Calculated properties

[r²SCAN+rVV10] tetragonal SrS3 in P-421m, No. 113: density = 3.46 g/cm³, energy above competing phases = 12 meV/atom, cohesive energy = 4.03 eV/atom
[r²SCAN+rVV10] orthorhombic K2CuP in Cmcm, No. 63: density = 2.83 g/cm³, energy above competing phases = -30 meV/atom, cohesive energy = 2.82 eV/atom
[DFT-r2SCAN] rhombohedral KAsF6 in R-3, No. 148: density = 3.43 g/cm³, energy above competing phases = -243 meV/atom, cohesive energy = 3.77 eV/atom
[DFT-r2SCAN] tetragonal NaAlSe2 in I4/mcm, No. 140: density = 3.73 g/cm³, energy above competing phases = 24 meV/atom, cohesive energy = 3.64 eV/atom
[DFT-r2SCAN] trigonal Li4Si2S3 in P-3m1, No. 164: density = 1.89 g/cm³, cohesive energy = 3.83 eV/atom
[DFT-PBE] CuZnAs in F-43m: density = 6.81 g/cm³, cohesive energy = 2.58 eV/atom, states at Fermi level = 0.26 per eV per atom
[DFT-r2SCAN] cubic Na3VO4 in P-43n, No. 218: density = 2.77 g/cm³, cohesive energy = 4.70 eV/atom; vs expt.: Na3VO4 (cubic): density 2.722 g/cm³
[DFT-PBEsol] cubic Hf3WC4 in Pm-3m, No. 221: density = 13.76 g/cm³, states at Fermi level = 0.30 per eV per atom
[DFT-r2SCAN] tetragonal LaRh2P2 in P4/nmm, No. 129: density = 7.96 g/cm³, energy above competing phases = 0 meV/atom, cohesive energy = 5.55 eV/atom, states at Fermi level = 0.50 per eV per atom
[r²SCAN+rVV10] hexagonal ThTe in P-6m2, No. 187: density = 9.47 g/cm³, energy above competing phases = 30 meV/atom, cohesive energy = 5.68 eV/atom, states at Fermi level = 0.31 per eV per atom; vs expt.: ThTe (CsCl type, Pm-3m): density 10.61 g/cm³ (X-ray density)
[optB86b-vdW] trigonal BiSbBr6 in P312, No. 149: density = 4.90 g/cm³, energy above competing phases = 2 meV/atom
[r²SCAN+rVV10] triclinic YSbF8 in P-1, No. 2: density = 4.76 g/cm³, cohesive energy = 4.58 eV/atom